First-principles data

At the GGA-PBE level, MnSbSe2I (C2/m) shows a D$_{calc}$ of 5.52 g/cm³, an E$_{hull}$ (compound itself excluded from the hull) of 36 meV per atom and a cohesive energy (E$_{coh}$) of 2.98 eV atom⁻¹.

At the r2SCAN+U level, Fe$_{5}$O$_{8}$ (P-1, no. 2) shows a D$_{calc}$ of 5.08 g/cm³ and an E$_{hull}$ (compound itself excluded from the hull) of 77 meV per atom.

According to r²SCAN, RaBaPo$_{2}$ (Amm2, no. 38) has a D$_{calc}$ of 7.11 g/cm³, an E$_{hull}$ (compound itself excluded from the hull) of 109 meV per atom and a cohesive energy (E$_{coh}$) of 3.68 eV atom⁻¹.

At the r²SCAN level, Zr$_{3}$Os (Cmcm, no. 63) shows a D$_{calc}$ of 9.07 g/cm³, an E$_{hull}$ (compound itself excluded from the hull) of 58 meV per atom, a cohesive energy (E$_{coh}$) of 6.55 eV atom⁻¹ and a total density of states (TDOS) at E$_{F}$ of 1.03 per eV per atom.

According to r2SCAN+U, NiAlCrO$_{4}$ (P2$_{1}$, no. 4) has a D$_{calc}$ of 4.85 g/cm³ and an E$_{hull}$ (compound itself excluded from the hull) of 37 meV per atom.

At the r2SCAN+U level, Ra$_{11}$VO$_{13}$ (Pm, no. 6) shows a D$_{calc}$ of 8.27 g/cm³ and an E$_{hull}$ (compound itself excluded from the hull) of 38 meV per atom.

At the r²SCAN level, UCoSi (Pnma, no. 62) (spin polarisation off) shows a D$_{calc}$ of 11.97 g/cm³, a cohesive energy (E$_{coh}$) of 5.37 eV atom⁻¹ and a total density of states (TDOS) at E$_{F}$ of 1.335 per eV per atom.

According to r2SCAN+U, CdNi$_{2}$TeO$_{6}$ (R3, no. 146) has a D$_{calc}$ of 6.66 g/cm³ and an E$_{hull}$ (compound itself excluded from the hull) of 8 meV per atom.

At the r2SCAN+U level, CsFe2F7 (P4/mmm) shows a D$_{calc}$ of 3.96 g/cm³ and an E$_{hull}$ (compound itself excluded from the hull) of 5 meV per atom.

According to r2SCAN+U, BaSrCoWO6 (F-43m) has a D$_{calc}$ of 7.21 g/cm³ and an E$_{hull}$ (compound itself excluded from the hull) of 12 meV per atom.

According to GGA-PBE, germanium dioxide (GeO$_{2}$) (I2$_{1}$3, no. 199) has a D$_{calc}$ of 2.65 g/cm³, an E$_{hull}$ (compound itself excluded from the hull) of 72 meV per atom and a cohesive energy (E$_{coh}$) of 4.85 eV atom⁻¹. In the lab, GeO2 (amorphous) shows a density of 3.64 g/cm³. In the lab, GeO2 (rutile, P42/mnm) shows a cohesive energy of 340.9 kcal/mol.

At the r²SCAN level, Mn$_{3}$As$_{2}$ (Ibam, no. 72) shows a D$_{calc}$ of 5.02 g/cm³ and a cohesive energy (E$_{coh}$) of 3.52 eV atom⁻¹.

According to r²SCAN, Co$_{8}$P (Cmmm, no. 65) has a D$_{calc}$ of 8.39 g/cm³, a cohesive energy (E$_{coh}$) of 4.61 eV atom⁻¹ and a total density of states (TDOS) at E$_{F}$ of 0.701 per eV per atom.

At the r²SCAN level, sodium hexafluorophosphate (NaPF$_{6}$) (R-3, no. 148) shows a D$_{calc}$ of 2.77 g/cm³, an E$_{hull}$ (compound itself excluded from the hull) of -126 meV per atom and a cohesive energy (E$_{coh}$) of 4.18 eV atom⁻¹. In the lab, NaPF6 (Fm-3m) shows a density of 2.369 g/cm³ (298 K).

At the r²SCAN level, Li8SnO6 (R-3) shows a D$_{calc}$ of 3.45 g/cm³, an E$_{hull}$ (compound itself excluded from the hull) of -18 meV per atom and a cohesive energy (E$_{coh}$) of 4.23 eV atom⁻¹.

According to r2SCAN+rVV10, Si$_{6}$C$_{8}$N$_{3}$F$_{15}$ (P3, no. 143) has a D$_{calc}$ of 2.51 g/cm³, an E$_{hull}$ (compound itself excluded from the hull) of 10 meV per atom and a cohesive energy (E$_{coh}$) of 5.90 eV atom⁻¹.

According to r²SCAN, Rb$_{2}$Hg$_{5}$S$_{6}$ (F222, no. 22) has a D$_{calc}$ of 5.67 g/cm³, an E$_{hull}$ (compound itself excluded from the hull) of 42 meV per atom and a cohesive energy (E$_{coh}$) of 2.18 eV atom⁻¹.

At the r²SCAN level, ScNi4In (F-43m) shows a D$_{calc}$ of 8.21 g/cm³, an E$_{hull}$ (compound itself excluded from the hull) of -54 meV per atom, a cohesive energy (E$_{coh}$) of 4.57 eV atom⁻¹ and a total density of states (TDOS) at E$_{F}$ of 0.74 per eV per atom.

At the GGA-PBE level, Sc3Te (Pm-3m) shows a D$_{calc}$ of 4.80 g/cm³, an E$_{hull}$ (compound itself excluded from the hull) of 216 meV per atom, a cohesive energy (E$_{coh}$) of 4.10 eV atom⁻¹ and a total density of states (TDOS) at E$_{F}$ of 1.08 per eV per atom.

According to r²SCAN, Re5Si3 (I4/mcm) has a D$_{calc}$ of 15.59 g/cm³, a cohesive energy (E$_{coh}$) of 6.57 eV atom⁻¹ and a total density of states (TDOS) at E$_{F}$ of 0.62 per eV per atom. Experimentally, Re5Si3 (phase not stated) has a density of 15.433 g/cm³ (X-ray).

According to r²SCAN, BaMn$_{2}$SbP (I4mm, no. 107) has a D$_{calc}$ of 5.41 g/cm³, an E$_{hull}$ (compound itself excluded from the hull) of 29 meV per atom and a cohesive energy (E$_{coh}$) of 3.76 eV atom⁻¹.

At the r2SCAN+rVV10 level, ferric titanate (Fe$_{2}$TiO$_{5}$) (Cc, no. 9) shows a D$_{calc}$ of 4.83 g/cm³, an E$_{hull}$ (compound itself excluded from the hull) of 33 meV per atom and a cohesive energy (E$_{coh}$) of 5.94 eV atom⁻¹. Experiment gives Fe2TiO5 (pseudobrookite, Cmcm) a density of 4.39 g/cm³ (calculated from unit cell, X-ray).

According to r²SCAN, matlockite-type strontium fluorobromide has a D$_{calc}$ of 4.70 g/cm³, an E$_{hull}$ (compound itself excluded from the hull) of -60 meV per atom and a cohesive energy (E$_{coh}$) of 4.72 eV atom⁻¹.

According to GGA-PBE, DyIr4B4 (No. 86) has a D$_{calc}$ of 13.97 g/cm³, an E$_{hull}$ (compound itself excluded from the hull) of -48 meV per atom and a total density of states (TDOS) at E$_{F}$ of 0.27 per eV per atom.